* a free-standing (100) film of 6 cation layers cut from polar orthorhombic (Pca21) HfO2, polar axis c, with 2 × (O replaced by NH) on each face per 25 Å² cell: one-shot HSE06 on r2SCAN+rVV10 orbitals and geometries (remark: not checked against measurements) surface energy (mean of both faces, relative to the crystal and free NH3 and H2O at 0 K) 2.81 J/m², energy relative to the bulk monoclinic (P21/c) phase and free NH3 and H2O at 0 K 810.2 meV per cation, energy of the crystal that it was cut from relative to the bulk monoclinic (P21/c) phase 71.9 meV per cation, energy change from the bare film (per O replaced by NH, taking up NH3 and giving off H2O, negative if favorable) 1.008 eV
* unsupported 6-cation-layer (100) slab cleaved from ferroelectric o-ZrO2 (Pca21), polar axis c, with 2 × (O replaced by 2 F) on each face per 26 Å² cell: one-shot HSE06 on r2SCAN+rVV10 orbitals and geometries (remark: not checked against measurements) surface energy (mean of both faces, relative to the crystal and free HF and H2O at 0 K) -1.10 J/m², energy relative to the bulk monoclinic (P21/c) phase and free HF and H2O at 0 K -231.9 meV per cation, energy of the crystal that it was cut from relative to the bulk monoclinic (P21/c) phase 62.4 meV per cation, energy change from the bare film (per O replaced by 2 F, taking up HF and giving off H2O, negative if favorable) -1.985 eV, change in ionisation energy from the bare film (from the bulk band edge, mean of both faces) 1.59 eV
* freestanding Hf0.5Zr0.5O2 membrane with (-111) faces and 5 cation layers, derived from the monoclinic P21/c polymorph, Hf and Zr in alternate planes, with 3 H2O taken up on each face per 44 Å² cell: r2SCAN+rVV10 (remark: this method missed its lab check) surface energy (mean of both faces, relative to the crystal and free H2O at 0 K) -0.07 J/m², energy change from the bare film (per H2O taken up, negative if favorable) -1.373 eV